Simulation summary

Within r2SCAN on HSE06 geometries, the Y$_{Hf}$–C$_{O}$ pair in HfO$_{2}$ in Pca2$_{1}$ (charge 0, spin 1/2, on the O site with 4 Hf at a mean 2.18 Å, about C1 symmetry, nucleus: Hf with 6 O at 2.06 to 2.24 Å and 1 C at 2.38 Å, 2.38 Å from the atom with the most spin) (remark: the electron may be partly the host's own) is found to have a net unpaired spin inside the atomic Voronoi polyhedron of 0.052 electrons.
The reaction O-SiH2(NEt2)* + H2 → O-SiH3* + HNEt2 (co-reactant's ligand exchange; following O-H* + SiH2(NEt2)2 → O-SiH2(NEt2)* + HNEt2; the grafted Si is bonded to one O of the surface) on α-cristobalite SiO2(101) with 4.9 single silanols per nm² (1.63 nm² cell) was studied in HSE06-D3(BJ)//r2SCAN+rVV10, where its calculated HOMO–LUMO gap of the thin slab before reaction (including surface states) equals 6.03 eV, its pre-reaction HOMO level of the slab relative to E$_{vac}$ equals -6.91 eV, its lowest unoccupied eigenvalue of the slab prior to the step (E$_{vac}$ = 0) equals -0.88 eV, its calculated electronic gap of the thin slab model with its surface states in the TS structure equals 4.88 eV, its calculated E$_{LUMO}$ − E$_{HOMO}$ of the thin slab after the step (surface states counted, any volatile product removed) equals 7.51 eV and its highest occupied level of the slab relative to the vacuum level after the reaction and removal of any gaseous product equals -8.80 eV.